Computed values

formula	space group	functional	remark	result
Li₅PdCuSi₂	P3m1, no. 156	r²SCAN	-	highest vibration at Γ, without the longitudinal shift 447 cm⁻¹; lowest optical vibration 80 cm⁻¹; root-mean-square frequency of the vibrations 295 cm⁻¹
chalcopyrite cadmium germanium diphosphide	I-42d, no. 122	r²SCAN+rVV10	without LO-TO splitting	highest zone-center phonon frequency 389 cm-1
CeOsPN	P4/nmm, no. 129	r²SCAN	-	phonon-limited resistivity at 300 K along the best direction 19.01 μΩ cm; ratio of the highest to the lowest resistivity by direction 148.24; phonon-limited resistivity at 77 K by Ziman's formula in r2SCAN 4.59 μΩ cm; rise of the phonon-limited resistivity with temperature at 300 K in r2SCAN 0.37 % per K; Drude lifetime of the electrons at 300 K in r2SCAN 24.1 fs; plasma energy in r2SCAN 2.67 eV
GeTe3I2	R-3m	HSE06	-	theoretical least direct gap 1.21 eV